GaAlBAs3 (P3m1), at 7.5 GPa | PBEsol | calculated band gap Eg 0.45 eV
Nb4RuMo3 (#123) | HISS | near-Fermi-level density of states (DOS, window half-width ≈ 0.2 eV) 0.401 states/eV per atom